Computed values

According to r²SCAN+rVV10 shifted to the HSE06 gap, BaSrIn₂Cl₆ (space group R3) has a n_o(589 nm) of 1.97 and an index of refraction for c-polarized light (589 nm) of 2.01.
At the r²SCAN shifted to the HSE06 gap level, Na5NiO2S (space group P4/mmm) shows a n_o(589 nm) of 1.83 and an index of refraction for c-polarized light (589 nm) of 1.80.
At the r²SCAN+U shifted to the HSE06 gap level, Li₄Co₅SnO₁₂ (space group C2/m) shows a refractive index along c* at a wavelength of 589 nm of 2.17, a real part of the refractive index for E ∥ a at 589 nm of 2.53 and a n_b(589 nm) of 2.57.
At the r²SCAN shifted to the HSE06 gap level, Rb₂BaHgF₈ (space group P2/m) shows a n_b(589 nm) of 1.45, a 589 nm refractive index along an indicatrix axis inclined at 39° to a of 0.98 and a RI at 589 nm (46° from the c axis) of 1.91.
At the r²SCAN+U shifted to the HSE06 gap level, Sr₂LaMoO₆ (space group C2/m) shows a 589 nm refractive index along an indicatrix axis inclined at 21° to a of 2.19, a n(589 nm, E nearly ⊥ ac) of 2.21 and a RI at 589 nm (55° from the c axis) of 2.30.
According to r²SCAN+U shifted to the HSE06 gap, CeCr₂VO₆ (space group R3) has a n_o(589 nm) of 2.39 and an index of refraction for c-polarized light (589 nm) of 2.30.
At the r²SCAN+rVV10 shifted to the HSE06 gap level, Cs₃DyEr₂Te₆ (space group C2/m) shows a refractive index along c* at a wavelength of 589 nm of 2.61, a real part of the refractive index for E ∥ a at 589 nm of 2.80 and a n_b(589 nm) of 2.80.
At the r²SCAN shifted to the HSE06 gap level, K₃ScSb₂O₆ (space group P-3m1) shows a n_o(589 nm) of 2.00 and an index of refraction for c-polarized light (589 nm) of 1.89.
At the r²SCAN+rVV10 shifted to the HSE06 gap level, LiAgUTe3 (space group Cmcm) shows a real part of the refractive index for E ∥ a at 589 nm of 3.80, a n_b(589 nm) of 3.36 and an index of refraction for c-polarized light (589 nm) of 3.20.
At the r²SCAN+rVV10 shifted to the HSE06 gap level, C₁₁H₁₅N₅O₃ (space group P-1) shows a 589 nm refractive index along an indicatrix axis inclined at 12° to a of 1.54, an index of refraction at 589 nm for polarization perpendicular to the ac-plane of 1.91 and a RI at 589 nm (30° from the c axis) of 1.94.
According to r²SCAN+rVV10 shifted to the HSE06 gap, Cs₃Sn₂I₂Br₅ (space group I4/mmm) has a n_o(589 nm) of 2.58 and an index of refraction for c-polarized light (589 nm) of 2.53.
According to r²SCAN shifted to the HSE06 gap, PuRuF₆ (space group P-1) has a 589 nm refractive index along an indicatrix axis inclined at 26° to a of 1.69, a refractive index at 589 nm in a direction 45° from the b axis of 1.87 and a refractive index n for 589 nm light polarised in a different direction, also at 45° to [010] of 2.28.